Simulation summary

Q: What does hybrid DFT (HSE06) give for the platinum-boron pair (Pt(Si)–B(Si)) in diamond cubic Si (charge 0, spin 1/2, about C3v symmetry, nucleus: Si with 4 Si at 2.35 to 2.38 Å, 7.83 Å from the atom with the most spin, mean of 3 alike) (remark: the isotropic part lacks core polarization)?
A: The isotropic ²⁹Si hyperfine coupling a is -4.79 MHz and the axial ²⁹Si hyperfine coupling b (A∥ = a + 2b) is -1.28 MHz.